Q: What does rev-vdW-DF2 give for the surface reaction CH$_{3}$CH(CH$_{3}$)NCH(O)CHNCH(CH$_{3}$)CH$_{3}$_ads → CH$_{3}$CH(CH$_{3}$)NCHCHO_ads + CH$_{3}$CH(CH$_{3}$)N_ads over Ni(111)?
A: The d(C–N) at the transition state for the bond being cleaved is 2.07 angstrom, the magnitude of the imaginary frequency at the transition state in the rigid-slab approximation is 312 cm^-1, the q$_{Bader}$(ads) at the TS is -1.12 e and the ZPE correction to the forward barrier is -0.11 eV.

Q: What does rev-vdW-DF2 give for the reaction (CH3)3CNH2* → CH3C(CH3)CH3* + NH2* on Mo/N-terminated β-Mo2N(001)?
A: The d(C–N) at the transition state for the bond being cleaved is 2.39 angstrom, the magnitude of the imaginary frequency at the transition state in the rigid-slab approximation is 187 cm^-1, the q$_{Bader}$(ads) at the TS is -0.39 e and the ZPE correction to the forward barrier is -0.21 eV.

Q: What does rev-vdW-DF2 give for CH$_{3}$C(CH$_{2}$)(CH$_{3}$)N(a) → CH$_{3}$C(CH$_{2}$)CH$_{3}$(a) + N(a) on the Mo(110) facet?
A: The d(C–N) at the transition state for the bond being cleaved is 2.00 angstrom, the magnitude of the imaginary frequency at the transition state in the rigid-slab approximation is 383 cm^-1, the q$_{Bader}$(ads) at the TS is -1.34 e and the ZPE correction to the forward barrier is -0.08 eV.

Q: What does rev-vdW-DF2 give for CH$_{3}$N(ads) → CH$_{3}$(ads) + N(ads) on Ni-terminated δ-Ni$_{2}$Si(100) (axes b < a < c)?
A: The d(C–N) at the transition state for the bond being cleaved is 2.00 angstrom, the magnitude of the imaginary frequency at the transition state in the rigid-slab approximation is 419 cm^-1, the q$_{Bader}$(ads) at the TS is -1.23 e and the ZPE correction to the forward barrier is -0.11 eV.

Task: estimate the rev-vdW-DF2 result for the reaction CH2NH* → CH2* + NH* on Si-terminated tetragonal WSi2(112).
Answer: d(C–N) at the transition state for the bond being cleaved 2.36 angstrom, magnitude of the imaginary frequency at the transition state in the rigid-slab approximation 240 cm^-1, q$_{Bader}$(ads) at the TS -1.97 e and ZPE correction to the forward barrier -0.12 eV

Task: estimate the rev-vdW-DF2 result for the reaction CNH* → NH* + C* on Al/Ni-terminated NiAl(110).
Answer: d(C–N) at the transition state for the bond being cleaved 1.88 angstrom, magnitude of the imaginary frequency at the transition state in the rigid-slab approximation 398 cm^-1, q$_{Bader}$(ads) at the TS -2.38 e and ZPE correction to the forward barrier -0.05 eV

Task: estimate the rev-vdW-DF2 result for CNC(CH3)NC* dissociation into CH3CNC* and CN* on Ru(10-15).
Answer: d(C–N) at the transition state for the bond being cleaved 1.90 angstrom, magnitude of the imaginary frequency at the transition state in the rigid-slab approximation 426 cm^-1, q$_{Bader}$(ads) at the TS -1.39 e and ZPE correction to the forward barrier -0.06 eV

Q: What does rev-vdW-DF2 give for the reaction CH2NCH* → CH2N* + CH* on Al-terminated θ-CuAl2(001)?
A: The d(C–N) at the transition state for the bond being cleaved is 2.06 angstrom, the magnitude of the imaginary frequency at the transition state in the rigid-slab approximation is 356 cm^-1, the q$_{Bader}$(ads) at the TS is -2.99 e and the ZPE correction to the forward barrier is -0.11 eV.

Q: What does rev-vdW-DF2 give for CH$_{3}$N(C)CH* dissociation into CH$_{3}$NCH* and C* on Rh(111)?
A: The d(C–N) at the transition state for the bond being cleaved is 1.90 angstrom, the magnitude of the imaginary frequency at the transition state in the rigid-slab approximation is 373 cm^-1, the q$_{Bader}$(ads) at the TS is -0.47 e and the ZPE correction to the forward barrier is -0.09 eV.

Q: What does rev-vdW-DF2 give for the reaction Ta((CH3)3CN)* → TaN* + CH3C(CH3)CH3* on N-terminated ε-TaN(10-11) (remark: a lower path, on which other bonds change too, may exist; the barrier may be too low, as DFT didn't follow the whole path)?
A: The d(C–N) at the transition state for the bond being cleaved is 2.01 angstrom, the magnitude of the imaginary frequency at the transition state in the rigid-slab approximation is 347 cm^-1, the q$_{Bader}$(ads) at the TS is 0.47 e and the ZPE correction to the forward barrier is -0.07 eV.

Task: estimate the rev-vdW-DF2 result for the dissociation of adsorbed CH$_{3}$NCCH$_{2}$ into adsorbed CH$_{3}$N and adsorbed CH$_{2}$C on the Ru/Si-terminated (110) surface of CsCl-type RuSi.
Answer: d(C–N) at the transition state for the bond being cleaved 1.92 angstrom, magnitude of the imaginary frequency at the transition state in the rigid-slab approximation 483 cm^-1, q$_{Bader}$(ads) at the TS -1.81 e and ZPE correction to the forward barrier -0.08 eV

Q: What does rev-vdW-DF2 give for the carbon-depositing step CNH$_{2}$* → NH$_{2}$* + C* on silicon-terminated CoSi$_{2}$(111)?
A: The d(C–N) at the transition state for the bond being cleaved is 2.32 angstrom, the magnitude of the imaginary frequency at the transition state in the rigid-slab approximation is 257 cm^-1, the q$_{Bader}$(ads) at the TS is -1.97 e and the ZPE correction to the forward barrier is -0.10 eV.

Q: What does rev-vdW-DF2 give for the reaction CH2N* → CH2* + N* on Si-terminated TaSi2(10-12)?
A: The d(C–N) at the transition state for the bond being cleaved is 1.90 angstrom, the magnitude of the imaginary frequency at the transition state in the rigid-slab approximation is 535 cm^-1, the q$_{Bader}$(ads) at the TS is -1.97 e and the ZPE correction to the forward barrier is -0.07 eV.

Q: What does rev-vdW-DF2 give for the surface reaction CH$_{3}$N(CH$_{2}$)CH$_{2}$C(CH$_{2}$)O_ads → CH$_{2}$C(CH$_{2}$)O_ads + CH$_{3}$NCH$_{2}$_ads over Cu(111)?
A: The d(C–N) at the transition state for the bond being cleaved is 2.23 angstrom, the magnitude of the imaginary frequency at the transition state in the rigid-slab approximation is 293 cm^-1, the q$_{Bader}$(ads) at the TS is -0.90 e and the ZPE correction to the forward barrier is -0.15 eV.

Task: estimate the rev-vdW-DF2 result for CHNH$_{2}$* → NH$_{2}$* + CH* on Si-terminated IrSi(011) (lattice parameters b < a < c).
Answer: d(C–N) at the transition state for the bond being cleaved 2.14 angstrom, magnitude of the imaginary frequency at the transition state in the rigid-slab approximation 281 cm^-1, q$_{Bader}$(ads) at the TS -0.71 e and ZPE correction to the forward barrier -0.10 eV

Q: What does rev-vdW-DF2 give for the reaction CCN* → C2* + N* on Al-terminated Al3Ti(110)?
A: The d(C–N) at the transition state for the bond being cleaved is 1.86 angstrom, the magnitude of the imaginary frequency at the transition state in the rigid-slab approximation is 433 cm^-1, the q$_{Bader}$(ads) at the TS is -4.24 e and the ZPE correction to the forward barrier is -0.08 eV.